Calculated properties

When orthorhombic KRb₃Cl₄F₄ in Amm2, orthorhombic is calculated with MS0, the mixing energy relative to RbClF and KClF in the I4/mmm structure is 4.103 meV atom⁻¹.